{"compound": "HfO2/SiO2/strained-Si0.75Ge0.25(001) stack (Si in-plane lattice parameter)", "system": "Si atom (bonded to 1 O at 1.67 Å, 1 C at 1.86 Å, 1 Si at 2.32 Å and 1 Ge at 2.33 Å; bonded to the added C; 0.7 Å into the Si0.75Ge0.25 from the Si0.75Ge0.25/SiO2 interface at the channel's upper face) at a Si dangling bond (backed by one Ge, one O and one Si) with added CH3 (charge 0; 0.2 Å into the amorphous SiO2 from the Si0.75Ge0.25/SiO2 interface at the channel's upper face) in a stack", "method": "r2SCAN ΔSCF on HSE06 geometries", "remark": "atoms' shifts narrowly missed their lab check; one small model of the interface; the alloy is an ordered stand-in; the frozen core made Si's shifts 12% too large in test molecules", "Si 2p core-level shift (CLS) referenced to the same atom in the defect-free cell [eV]": -0.06}
{"compound": "4H-SiC", "system": "Rh_i, 4H polytype, charge -1, atom: Si with 4 C at 1.76 to 1.89 Å, 3.8 Å from the defect", "method": "r2SCAN ΔSCF", "remark": "such values missed their lab check; the frozen core may make Si's shifts 10 to 20% too large", "Si 2p BE shift referenced to the same crystallographic site in the pristine host [eV]": -0.72, "Si 2p XPS chemical shift vs. the mean of all silicon sites in the defect-free crystal [eV]": -0.70, "initial-state component of the silicon 2p XPS chemical shift, referenced to the same crystallographic site in the defect-free host [eV]": -0.69, "final-state relaxation contribution to the Si 2p BE shift from the perfect-lattice value at the same site [eV]": -0.03}